MS0 gives the (001) surface of In2PSb (P21/m) (10.8 Å film) a density of states within about 0.2 eV of the Fermi level of 0.378 states/eV per atom. HISS gives a (10-10) slab of Rh-Co compound RhCo (P-3m1, trigonal) (11.3 Å film) a density of states within about 0.2 eV of the Fermi level of 0.243 states/eV per atom, a spin polarisation near the Fermi level of -25.97 % and a largest spin moment on one atom of 2.363 μB.